Computed values

| Compound | Space group | Case | Functional | Remark | Result |
|---|---|---|---|---|---|
| cubic SrTiO3 | Pm-3m | Rh on Ti's site | DD-RSH-CAM | - | free-to-bound emission linewidth at 300 K (electron capture in charge state 0) 0.71 eV |
| amorphous Ga-Zn mixed oxide with a molar Ga-to-Zn ratio of 2:1 | - | O atom (bonded to 2 Ga and 1 Zn; 3.50 Å from the defect) at interstitial H (charge +1; as a hydroxyl; nearest metals Zn at 2.3 Å, Ga at 2.4 Å, Ga at 2.9 Å, Zn at 3.0 Å and Ga at 3.1 Å) | r2SCAN | not checked against measurements; a learned potential made the glass; includes a lasting rearrangement of the glass; without the cell's charged background, about 0.2 eV higher per unit of positive charge; with the core hole its sign may differ | ΔE_B(O 1s, initial state) with respect to the pristine-film O average 0.85 eV; initial-state O 1s core-level binding energy shift relative to the same atom in the defect-free structure 0.05 eV |
| reaction Rh(EtCp)(CO)2* → Rh(cyclo[C(CHCH3)CHCHCHCH])(CO)2* + H* on Rh(111) precovered with 5.7 NH per nm² | - | supercell area of 1.57 nm² | r2SCAN+rVV10//rev-vdW-DF2 | the same calculation in rev-vdW-DF2 missed its lab check on clean surfaces' barriers; the slab's lower magnetic state isn't used | activation energy (E_a) relative to the adsorbed reactant state 0.74 eV; transition-state energy referenced to the vapour-phase reactant -2.26 eV; transition-state destabilization relative to the clean surface, both energies referenced to the gas (positive = less stable) 1.13 eV |
| ZrO2 glass | - | one triplet O2 molecule, at one cell's bottleneck, in a ring of 4 Zr and 4 O atoms, centred 1.43 Å from the nearest atom of the undisturbed glass, closest contact O to O 2.07 Å | r2SCAN+rVV10 | a learned potential made the glass; the search can miss sites where the gas takes an electron or reacts; for the intact gas, which may also react with the glass; the gas is partly an ion, which semilocal DFT favours; some of the gas's spin passes to the glass; a lower path may be missing | hop distance over the barrier 7.5 Å; maximum net host-atom displacement Δr_max for the jump 0.4 Å; single-hop migration barrier from the shallower site (coarser settings) 2.66 eV; activation energy for that single hop out of the deeper well (coarser computational settings) 2.88 eV |
| Al single adatom on graphene, 1.5% biaxial stretch | - | - | transition-state theory on rev-vdW-DF2 with r2SCAN+rVV10's prefactor | the same calculation in r2SCAN+rVV10 missed its lab check on barriers; only a scale, as the barrier is under 3 kT | hopping rate per path in the easiest direction at 100 °C 1.1e+11 s⁻¹; hopping rate per path in the easiest direction at 250 °C 2.6e+11 s⁻¹; hopping rate per path in the easiest direction at 400 °C 4.2e+11 s⁻¹ |
| the reaction Ir(C2H4)2(Cp)* → Ir(C2H4)(Cp)* + C2H4* on Ir(211) | - | - | harmonic transition-state theory on RPBE//rev-vdW-DF2 | an adsorbate's ring lies on the surface, and has nearly left its metal; it probably has a faster way to split; only an estimate, as no saddle converged; further bonds break past the saddle | log10 of the forward rate coefficient in s⁻¹ at 200 °C 9.3; log10 of the forward rate coefficient in s⁻¹ at 300 °C 9.9; log10 of the forward rate coefficient in s⁻¹ at 400 °C 10.3; log₁₀(k_−1/s⁻¹), reverse step, per site with θ = 1 for each reacting adsorbate, T = 300 °C 5.2 |
| monoclinic HfO2 | P21/c | (Zr_{Hf} + Zr_{Hf}) complex, M_tot = 0 μ_B at q = 0, M_tot = 1 μ_B at q = -1 | r2SCAN | one charge would lose its carrier to a band; from an extrapolated curve; such barriers missed their lab check, and real ones can be far lower | classical electron-capture energy barrier from the crossing of the configuration-coordinate curves, initial charge 0 0.18 eV; electron capture barrier from Marcus theory (initial charge state 0) 0.19 eV |
| rutile SnO2, clean (110) surface | - | ordered monolayer of the thiol C11H22S (R-SH → RS* + H*, R = undec-10-enyl, H* on a surface anion), coverage 4.66 molecules nm⁻², 2 per surface cell | rev-vdW-DF2 | this kind of calculation missed its lab check; sensitive to the slab's thickness; such changes were mostly too negative; may be far off, as the layer closes the slab's gap | coating-induced vacuum level shift without band bending -2.36 eV |
| ligand-exchange intermediate for RhCl(PF3)2(g) + SiH(CH3)3(g) → RhH(PF3)2(g) + SiCl(CH3)3(g) | - | singlet state, reacting bonds present: old Rh–Cl and new Rh–H only | PW6B95-D3(BJ)//ωB97X-D3(BJ) | not checked against measurements | enthalpy relative to the separated reactants at 298 K -92.5 kJ mol⁻¹ |
| (101)-oriented alpha-cristobalite SiO2 with 4.9 Q3 Si-OH surface sites per nm² | - | band of the torsion of OH bonded to Si (one mode per cell) at the reacting site after the step O-Ru(C5H5)* + H2O → O-Ru(OH)* + CpH (earlier: RuCp2 binds at O-H and loses Cp as CpH), 1.6 nm² surface cell | PBEsol | not checked against measurements; the product may have lower forms | IR intensity per cell with the field normal to the surface 0.1 km/mol |
| amorphous indium gallium zinc oxide with an atomic ratio of In:Ga:Zn = 3:1:2 | - | In atom (with a share of the trapped electrons; neighbours O at 2.12, 2.13, 2.14 and 2.29 Å; nearest metal Ga at 2.64 Å; 1.69 Å from the defect) at an O vacancy (charge 0; the missing O was bonded to 2 In, 1 Ga and 1 Zn; nearest metals In at 1.7 Å, Ga at 1.8 Å, In at 2.7 Å, Zn at 2.7 Å and Ga at 3.6 Å) | r2SCAN | not checked against measurements; a learned potential made the glass; with the core hole its sign may differ | ΔE_B(In 1s, initial state) with respect to the pristine-film In average -0.21 eV; initial-state In 1s core-level binding energy shift relative to the same atom in the defect-free structure 0.05 eV |
| amorphous In-Zn mixed oxide with a molar In-to-Zn ratio of 2:1 | - | In atom (neighbours O at 2.09, 2.13 and 2.15 Å; H at 2.02 Å; nearest metal Zn at 2.96 Å; 1.73 Å from the defect) with the most spin in its sphere at an O vacancy with one H 2.7 Å away (charge 0; as H on metal; the missing O was bonded to 3 In; the metals nearest to the vacant site are In at 1.7 Å, Zn at 2.4 Å, In at 2.5 Å, Zn at 2.5 Å and Zn at 3.2 Å) | LAK on r2SCAN geometries | not checked against measurements; a learned potential made the glass; the structure isn't a minimum in HSE06; it may ionize in a larger cell; the isotropic part lacks core polarization; this form is never the stable one in HSE06 | ¹¹⁵In isotropic hyperfine coupling constant 3583 MHz; smallest-magnitude eigenvalue of the In-115 hyperfine matrix 3464 MHz; ¹¹⁵In hyperfine coupling tensor principal component (intermediate in magnitude) 3472 MHz; A_max(¹¹⁵In) (hyperfine principal value of largest magnitude) 3813 MHz |